DFT results

With rVV10, we obtain for a two-dimensional crystal of monoclinic W3MoS4Te4 [Cm] (2 layers) an electron affinity (EA) of 4.0 eV.
Calculations on a neutral Hf vacancy (4-fold site) in monoclinic HfSnS3Te [Cm] (24-atom cell, from the pure elements) with rVV10 yield a formation energy of 4.9 eV.
With rVV10, we obtain for S on the O site (site 4 of 6) in triclinic P2WO8 [P-1] (1 in 32) (remark: doubtful: it relaxed to a cell whose proportions differ from the given one's by over 8%) a substitution energy E_sub of 3.8 eV.
With rVV10, we obtain for Sn on the Ge site in trigonal Ge2As2Te5 [P-3m1] (1 in 8) a calculated widest gap in the density of states around E_F of 0.292 eV and a calculated energy gap between occupied and unoccupied states of 0.292 eV.
With r2SCAN, we obtain for the (101) surface of BaMgAu [P4/nmm] (15.9 Å film) a nearest-neighbor distance averaged over all atoms of 2.950 Å, a geometric slab thickness excluding atomic radii of 14.90 Å and a separation of the closest pair of atoms of 2.641 Å.
Calculations on the (11-20) surface of trigonal HgZn2Se2Te [P3m1] (4.2 Å film) with MACE-MPA-0 (machine-learned potential) yield a surface energy of 0.1 J m⁻².
With r2SCAN+SOC, we obtain for Pb on the Bi site in hexagonal Zr2BiAs [P6_3/mmc] (1 in 8) a substitution energy E_sub of 0.5 eV.
Calculations on a (010) film of CdNiF4 (about 10 Å thick ({110} on the underlying tetragonal axes)) with r2SCAN yield a maximum site-projected spin moment of 1.755 Bohr magnetons.
With PBEsol, we obtain for a two-dimensional crystal of CoTeMoO6 a maximum site-projected spin moment of 2.530 Bohr magnetons.
With HSE06, we obtain for Cd on the In site in tetragonal RhPdIn2 [P4/mmm] (1 in 16) a density of states within about 0.4 eV of the Fermi energy of 0.307 states/eV per atom.
Calculations on a neutral Se-on-Te antisite defect (next to 1 Hf and 2 Zr) in monoclinic HfZrSe3Te [Pm] (24-atom cell, from the pure elements) with SCAN+rVV10 (remark: doubtful: it includes the strain energy of another functional's geometry) yield a formation energy of -0.9 eV.
Calculations on a neutral Ag vacancy in AgCuPS4 [I-4] (35-atom cell) with r2SCAN+D4 yield a density of states within about 0.4 eV of the Fermi energy of 0.593 states/eV per atom.
Calculations on Zr substituting for Ti (14-fold site) in HfTi3Al2 [P-3m1] (11.1% Zr) with HSE06 yield a density of states within about 0.4 eV of the Fermi energy of 0.696 states/eV per atom.
With r2SCAN+rVV10, we obtain for Cd on the In site (site 2 of 6) in monoclinic In6GaN2As5 [Cm] (1 in 18) a density of states within about 0.4 eV of the Fermi energy of 0.131 states/eV per atom.
With r2SCAN, we obtain for a neutral Ga vacancy (site 1 of 3) in Ga3AlAsSb3 [P1] (32-atom cell) an avg. 1NN radial relaxation around the defect (+ outward, − inward) of -0.232 Å and a maximum atomic displacement in the host lattice of 0.303 Å.
Calculations on cubic Rb2MnI6 [Fm-3m] with r2SCAN yield a maximum site-projected spin moment of 3.725 Bohr magnetons.